Simulation summary

Experiment gives Sn (white tin (tetragonal), I41/amd) a density of 7.31 g/cm³. Calculations on Sn (space group R-3) with PBE yield a calculated density of 6.130 g/cm^3, an average nearest-neighbor distance ⟨dNN⟩ of 2.904 Å, an a-axis lattice constant of 11.51 Å, a c-axis lattice parameter of 6.728 Å and a minimum distance from Sn to any other atom of 2.904 Å.
Calculations on ordered Sn0.5Si0.5S2 (space group I-4) with PBE0@PBE yield a theoretical energy gap of 3.91 eV.
With LDA (VWN), we obtain for PtSe2 (space group P-3m1) (on the lattice of SnSe2) a theoretical minimum direct band gap of 0.538 eV.
Calculations on MoRu (space group P-6m2) (+1% uniaxial strain along [11-20]) with MACE-MPA-0 (machine-learned potential) yield an average volume per atom of 14.9 Å3/atom.
With PBEsol, we obtain for tetragonal PbTiO3 (+0.8% uniaxial strain along [110]) a mean strain normal to the load axis of -0.540 %.
Calculations on Sn2Pt2S7Se (space group Cm) with PBE yield an E_f of -0.39 eV/atom.
Calculations on a sheet of NaGaSe2 with LDA (VWN) yield a DOS within ~0.2 eV of EF of 1.298 states/eV per atom.
With PET-OMAD-S (machine-learned potential), we obtain for Ga2AlAs3 (space group Imm2) (+2% uniaxial strain along [010]) a lowest zone-centre optic mode frequency (negative when imaginary) of 72.73 cm^-1.
Calculations on β-NiZn (space group Pm-3m) with r2SCAN (remark: without LO-TO splitting) yield a highest Γ-point phonon frequency of 250 cm^-1.
With PBE, we obtain for δ-WN (space group P-6m2) (+1.5% uniaxial strain along [11-20]) a DOS within ~0.2 eV of EF of 0.519 states/eV per atom, an average Fermi velocity of 6.929 10⁵ m/s, an energy difference ΔE with respect to the unstrained lattice of 3.562 meV/atom and a uniaxial stress σ (positive in tension) of 7.428 GPa.
With PBE+U, we obtain for V2SeO6 (space group P42/mnm) an a-axis lattice constant of 4.586 Å and a c-axis lattice parameter of 9.242 Å.
In experiments on GaP0.5As0.5 (alloy, F-43m), the smallest direct gap is 2.04 eV (polycrystal, 1e+17 carriers per cm³, 300 K, electroreflectance). Calculations on Ga2PAs (space group Pm) with HSE06@PBE yield a theoretical minimum direct band gap of 2.024 eV.